Computed values

the 180° domain wall on (11-20) in wurtzite Al0.833Mg0.083Hf0.083N, the armchair inversion boundary, one random arrangement of 240 sites | HSE06 on r2SCAN+rVV10 geometries (remark: not checked against measurements) | DW energy: 255 mJ/m² | average domain wall migration barrier per unit area for a one-step advance of a flat wall: 230 mJ/m²
the head-to-tail 90° domain wall on (011) in polar orthorhombic (Pca21) Hf0.5Zr0.5O2, a twin that exchanges b and c, by the operation (a,c,b), cations ordered in planes that alternate along a | HSE06 on r2SCAN+rVV10 geometries (remark: not checked against measurements) | DW energy: 259.1 mJ/m² | coherent domain-wall motion barrier per step, with O kept in its cation tetrahedron: 8.7 mJ/m²
180-degree domain wall lying in (100) in ferroelectric Pca21 Zr0.75Hf0.25O2, with the tetragonal pattern reversed and the polar layers in register, cations ordered with one Hf in each 12-atom cell | DFT (r2SCAN) (remark: not checked against measurements; the functionals may have ended in unlike forms of the wall; a lower form on the path isn't counted) | DW energy: 264.7 mJ/m²
the 180° domain wall on (010) in polar orthorhombic (Pca21) Zr0.929Si0.071O2, with the tetragonal pattern reversed and the polar layers in register, which is locally Pbca, one random arrangement of 168 sites | LDA on r2SCAN+rVV10 geometries (remark: not checked against measurements) | DW energy: 15 mJ/m²
180-degree domain wall lying in (010) in ferroelectric Pca21 ZrO2, with the tetragonal pattern reversed and the polar layers in register, which is locally Pbca | LDA on r2SCAN+rVV10 geometries (remark: not checked against measurements) | DW energy: -25.4 mJ/m² | coherent domain-wall motion barrier per step, with O kept in its cation tetrahedron: 450.1 mJ/m²
180° DW on (21-30) in wurtzite-type CuI, kinked IDB*, kink spacing 2½ cells, migrating by kink motion | r2SCAN+rVV10 (remark: not checked against measurements; the functionals may have ended in unlike forms of the wall; a lower form on the path isn't counted) | DW energy: 10.7 mJ/m²
180° domain wall lying on (11-20) in R3c LiNbO3, the Y wall | HSE06 on r2SCAN+rVV10 geometries (remark: not checked against measurements) | DW energy: 174.7 mJ/m²